Simulation summary

[r2SCAN meta-GGA] tetragonal BaMg₂AgIn in I4mm, tetragonal: net magnetic moment = 0.00 μB per atom
[r2SCAN+rVV10] orthorhombic BaLaCuTe₃ in Cmcm, orthorhombic: energy given off on taking up O2 = 7.40 eV per molecule, mass that the first step takes up as O2 = 0.8 %
[DFT (PBEsol)] monoclinic Tb₆OsIr in P2₁/m, monoclinic: volume = 25.8 Å³ per atom
[r2SCAN meta-GGA] Lu2YFe3Al3 in R-3m: volume = 17.7 Å³ per atom
[r2SCAN+rVV10 with independent particles and HSE06's gap, at 589 nm] Al3RhO6 in R-3, gap: HSE06, wavelength: 589, thickness: 500: refractive index at 589 nm, if that lies below the direct gap = 2.03, birefringence at 589 nm, if that lies below the direct gap = 0.004
[r2SCAN+rVV10] rhombohedral Ba₃Cd₂O₃S₂ in R3m, rhombohedral: volume = 23.1 Å³ per atom
[r2SCAN meta-GGA] tetragonal LaTbNi₄Sb₄ in P4mm, tetragonal: volume = 19.7 Å³ per atom
[HSE06 hybrid DFT] rhombohedral LuHf₄O₃ in R3̄m, rhombohedral: calculated band gap = 0.00 eV
[G0W0 with the Bethe-Salpeter equation (from r2SCAN)] monoclinic Li₂SeO₄·H₂O in P2₁, monoclinic: calculated optical gap by G0W0 and the Bethe-Salpeter equation = 6.10 eV, energy of the lowest direct exciton by G0W0 and the Bethe-Salpeter equation = 6.15 eV, calculated binding energy of the exciton that the optical gap counts = 2.20 eV
[r2SCAN meta-GGA] CoBe4N in C2/m: net magnetic moment = 0.00 μB per atom
[DFT (PBE)] La2ZnTiO6 in P21/c: density = 6.38 g/cm³, energy above competing phases = 44 meV/atom, cohesive energy = 6.32 eV/atom
[r2SCAN+U] trigonal FeGa₂F₉ in P3̄m1, trigonal: capacity on filling it with Li = 72 mAh/g, mean voltage of filling it with Li = 3.19 V
[DFT (PBE)] orthorhombic Na₂AuP in Cmcm, orthorhombic: net magnetic moment = 0.00 μB per atom
[r2SCAN+U] LiTiCl4 in I-4m2: net magnetic moment = 0.00 μB per atom
[r2SCAN meta-GGA] orthorhombic HfTaN₃ in Pnma, orthorhombic: density = 11.70 g/cm³, cohesive energy = 7.24 eV/atom
[DFT-LDA] hexagonal LaPt₂Al₃ in P6/mmm, hexagonal: volume = 17.9 Å³ per atom